crystal	symmetry	theory	D_calc [g/cc]	energy relative to competing phases [meV atom⁻¹]	cohesive energy E_c [eV atom⁻¹]	DOS at the Fermi level [per eV per atom]
Ga2 O5 Se1	No. 71	r2SCAN+rVV10	5.52	288	4.22	0.13
B1 C2 Ta3	No. 63	r²SCAN	14.25	2	8.30	0.21